DFT results

When a-Se0.53Sb0.21In0.2Ge0.06 is calculated with r2SCAN+rVV10 (remark: a learned potential made the glass; its conductivities tend to be high), the Cahill-Watson-Pohl minimum thermal conductivity at T = 300 K is 0.31 W/m-K, the high-temperature limit of the Cahill-Pohl minimum thermal conductivity is 0.32 W/m-K, the longitudinal sound velocity is 2.61 km/s and the shear wave velocity is 1.38 km/s. We ran r2SCAN+rVV10 on amorphous Al66Hf24Y10 oxide (remark: a learned potential made the glass) and found that its Cahill-Watson-Pohl minimum thermal conductivity at T = 300 K is 1.1 W/m-K, its high-temperature limit of the Cahill-Pohl minimum thermal conductivity is 1.3 W/m-K, its longitudinal sound velocity is 5.82 km/s and its shear wave velocity is 3.22 km/s. We ran r2SCAN+rVV10 on amorphous silicon lanthanum oxynitride (Si0.92La0.08O0.518N0.962) (remark: a learned potential made the glass; this method failed its lab check; its conductivities tend to be low) and found that its κAF(100 K) is 0.402 W/m-K, its κAF(150 K) is 0.648 W/m-K, its κAF(200 K) is 0.839 W/m-K, its κAF(250 K) is 0.983 W/m-K, its κAF(400 K) is 1.24 W/m-K and its κAF(500 K) is 1.33 W/m-K. We ran r2SCAN+rVV10 on amorphous Zr oxynitride with 45% N (remark: a learned potential made the glass; this method failed its lab check; its conductivities tend to be low) and found that its diffuson thermal conductivity (Allen-Feldman) at 300 K is 1.04 W/m-K and its thermal diffusivity at 300 K is 0.430 mm²/s.